At the G0W0 from r2SCAN level, Ga3BN4 in Cm shows a calculated G₀W₀ quasiparticle band gap of 3.99 eV.

According to G0W0 from r2SCAN, IrRh₃Bi₄Ba₈O₂₀ in #1 has a calculated G₀W₀ quasiparticle band gap of 0.90 eV.

At the G0W0 from r2SCAN level, FrSiON in #64 shows a calculated G₀W₀ quasiparticle band gap of 3.68 eV.

At the G0W0 from r2SCAN level, TlHo2(AsO4)3 in Fddd (remark: 4f levels left out) shows a calculated G₀W₀ quasiparticle band gap of 4.88 eV.

According to G0W0 from r2SCAN, Th₄Ba₂LiCsN₃F₁₃ in #65 has a calculated G₀W₀ quasiparticle band gap of 4.67 eV.

According to G0W0 from r2SCAN, LiAsTeO₆ in #102 has a calculated G₀W₀ quasiparticle band gap of 3.35 eV.

At the G0W0 from r2SCAN level, TiP₂O₇ (titanium(IV) pyrophosphate) in #2 shows a calculated G₀W₀ quasiparticle band gap of 5.71 eV.

According to G0W0 from r2SCAN, SrTeO₃ (strontium tellurite) in #14 has a calculated G₀W₀ quasiparticle band gap of 5.93 eV.